Calculated properties

We ran r2SCAN+rVV10 with HSE06 band edges on As vacancy in Sr3As4 in Fdd2 (site 16b at 0.09 0.33 0.48, in the growth that favours it most) (remark: further charges may be stable) and found that its E_f(q = +1, EF = E_VBM) is 0.50 eV and its E_f(q = 0, EF = E_VBM) is 1.62 eV.

When Tb_Zn in ordered ZnTe₀.₅Se₀.₅ in P4̄m2, tetragonal is calculated with DFT-HSE06 (remark: 4f levels left out), the ε(+1/0) − Ev is 1.97 eV and the Ec − ε(+1/0) is 0.02 eV.